First-principles data

Compound  System  Theory  Remark  Isotropic hyperfine interaction constant of the ¹⁷O nucleus [MHz]  Principal ¹⁷O HFCC (smallest in magnitude) [MHz]  Intermediate-magnitude ¹⁷O A-tensor principal component [MHz]  Principal value of A(¹⁷O) with the largest magnitude [MHz]
amorphous InGaZnO4 of low density (5.24 g/cm³)  O atom (neighbours Ga at 1.82 Å (which has 4 O), Zn at 1.90 Å (4 O), In at 2.15 Å (5 O); 2.56 Å from the defect) at interstitial H (charge 0; as H on metal; nearest metals Zn at 1.8 Å, In at 2.7 Å, In at 3.0 Å, Zn at 3.4 Å and Zn at 3.5 Å)  LAK on r²SCAN geometries  a learned potential made the glass; this form is never the stable one in HSE06  -42.1  -26.0  -26.1  -74.3
amorphous Ga-Zn-O with Ga:Zn = 2:1  O atom (neighbours Ga at 1.85 Å (which has 3 O), Ga at 1.87 Å (4 O), Ga at 1.99 Å (5 O); 3.48 Å from the defect) at an O vacancy (charge +1; the missing O was bonded to 2 Ga and 1 Zn; nearest metals Ga at 1.8 Å, Zn at 2.4 Å, Ga at 3.0 Å, Ga at 3.1 Å and Ga at 3.2 Å)  LAK on r²SCAN geometries  not checked against measurements; a learned potential made the glass; this form is never the stable one in HSE06  -59.0  -48.4  -49.0  -79.5
amorphous In-Ga-O with In:Ga = 1:5  O atom (neighbours Ga at 1.89 Å (which has 3 O), Ga at 1.91 Å (4 O), Ga at 2.04 Å (5 O); 2.72 Å from the defect) at an O vacancy holding one H (charge 0; as H on metal; the missing O was bonded to 3 Ga; nearest metals Ga at 1.8 Å, Ga at 2.0 Å, Ga at 2.7 Å, Ga at 3.1 Å and Ga at 3.4 Å)  LAK on r²SCAN geometries  not checked against measurements; a learned potential made the glass; this form is never the stable one in HSE06  -94.0  -82.0  -82.0  -117
amorphous Ga-Zn-O with Ga:Zn = 5:1  O atom (neighbours Ga at 1.86 Å (which has 4 O), Ga at 1.95 Å (4 O), Ga at 2.02 Å (4 O); 2.91 Å from the defect) at an O vacancy (charge +1; the missing O was bonded to 2 Ga and 1 Zn; nearest metals Ga at 1.8 Å, Ga at 2.1 Å, Zn at 2.4 Å, Ga at 2.8 Å and Ga at 3.2 Å)  LAK on r²SCAN geometries  not checked against measurements; a learned potential made the glass; this form is never the stable one in HSE06  -142  -134  -135  -158
amorphous In-Zn oxide (In:Zn = 1:1)  O atom (neighbours Zn at 2.14 Å (which has 4 O), In at 2.22 Å (5 O), In at 2.26 Å (6 O), In at 2.28 Å (6 O); 3.08 Å from the defect) at an O vacancy (charge +1; the missing O was bonded to 4 In; nearest metals In at 1.9 Å, In at 2.2 Å, In at 2.7 Å, In at 2.7 Å and Zn at 3.1 Å)  r²SCAN  not checked against measurements; a learned potential made the glass; it may ionize in a larger cell; this form is never the stable one in HSE06  -43.8  -35.2  -35.3  -61.1
amorphous Ga-Zn-O with Ga:Zn = 1:2  O atom (neighbours Ga at 1.83 Å (which has 4 O), Zn at 1.93 Å (4 O), Zn at 2.00 Å (4 O); 2.56 Å from the defect) at interstitial H (charge 0; as H on metal; nearest metals Zn at 1.9 Å, Zn at 1.9 Å, Zn at 2.8 Å, Ga at 2.9 Å and Ga at 3.4 Å)  r²SCAN  a learned potential made the glass; the structure isn't a minimum in HSE06; this form is never the stable one in HSE06  -9.7  -1.1  -1.2  -26.8
non-crystalline In–Ga–Zn oxide with [In]:[Ga]:[Zn] = 5:1:6  O atom (neighbours Zn at 1.86 Å (which has 4 O), Zn at 1.89 Å (4 O), In at 2.05 Å (3 O); 3.53 Å from the defect) at an O vacancy (charge +1; the missing O was bonded to 2 In and 2 Zn; nearest metals In at 2.0 Å, Zn at 2.1 Å, In at 2.2 Å, Zn at 2.6 Å and Ga at 3.6 Å)  r²SCAN  not checked against measurements; a learned potential made the glass; this form is never the stable one in HSE06  -20.9  -11.0  -11.1  -40.6
amorphous In-Zn-O with In:Zn = 1:2  O atom (neighbours Zn at 2.02 Å (which has 4 O), In at 2.09 Å (6 O), In at 2.11 Å (4 O), Zn at 2.15 Å (5 O); 2.71 Å from the defect) at an O vacancy (charge +1; the missing O was bonded to 4 In; nearest metals In at 1.9 Å, In at 2.1 Å, In at 2.5 Å, Zn at 2.9 Å and In at 2.9 Å)  HSE06 on r²SCAN geometries  not checked against measurements; a learned potential made the glass; it may ionize in a larger cell; this form is never the stable one in HSE06  -62.8  -52.5  -52.6  -83.4
amorphous In-Ga oxide (In:Ga = 1:1)  O atom (neighbours Ga at 1.84 Å (which has 4 O), In at 2.12 Å (5 O), In at 2.20 Å (5 O); 2.53 Å from the defect) at an O vacancy (charge +1; the missing O was bonded to 2 In and 1 Ga; nearest metals In at 1.9 Å, In at 2.0 Å, Ga at 2.3 Å, Ga at 3.6 Å and Ga at 3.6 Å)  HSE06 on r²SCAN geometries  not checked against measurements; a learned potential made the glass; this form is never the stable one in HSE06  -50.5  -42.4  -42.8  -66.2
amorphous Ga2O3  O atom (neighbours Ga at 1.84 Å (which has 4 O), Ga at 1.92 Å (5 O), Ga at 1.93 Å (3 O); 2.7 Å from the defect) at an O vacancy (charge +1; the missing O was bonded to 3 Ga; nearest metals Ga at 1.9 Å, Ga at 2.3 Å, Ga at 2.5 Å, Ga at 2.7 Å and Ga at 2.9 Å)  HSE06 on r²SCAN geometries  not checked against measurements; a learned potential made the glass; the structure isn't a minimum in HSE06; this form is never the stable one in HSE06  -129  -118  -119  -150
amorphous Ga-Zn oxide (Ga:Zn = 1:1)  O atom (neighbours Ga at 1.82 Å (which has 4 O), Zn at 1.88 Å (4 O), Zn at 1.93 Å (4 O); 2.53 Å from the defect) at an O vacancy holding two H (charge +1; as two H on metals; the missing O was bonded to 2 Ga and 1 Zn; nearest metals Ga at 2.0 Å, Zn at 2.0 Å, Ga at 2.4 Å, Zn at 3.1 Å and Ga at 3.2 Å)  r²SCAN  a learned potential made the glass; the structure isn't a minimum in HSE06; this form is never the stable one in HSE06  -24.2  -11.1  -11.5  -50.0
amorphous Ga-Zn-O with Ga:Zn = 1:5  O atom (neighbours Zn at 1.94 Å (which has 4 O), Ga at 1.94 Å (5 O), Zn at 1.95 Å (3 O), Zn at 2.04 Å (5 O); 4.56 Å from the defect) at an O vacancy holding one H (charge 0; as H on metal; the missing O was bonded to 1 Ga and 2 Zn; nearest metals Ga at 1.6 Å, Zn at 2.1 Å, Zn at 2.9 Å, Zn at 3.1 Å and Zn at 3.5 Å)  r²SCAN  not checked against measurements; a learned potential made the glass; this form is never the stable one in HSE06  -24.7  -15.8  -16.0  -42.2